Crystal & Symmetry & Method & Mean distance from the As site to its 6 nearest neighbours [Å] \\
\hline
As4S3Te3 & C2/m & PBE+D3(BJ) & 2.740 \\
monoclinic AsSbSeTe2 & Cm, monoclinic & PBE+D3(BJ) & 2.874 \\
As2Sb2S3Te3 & Cm & PBE+D3(BJ) & 2.756 \\
monoclinic BiAs6 & C2/m, monoclinic & DFT (PBEsol) & 2.759 \\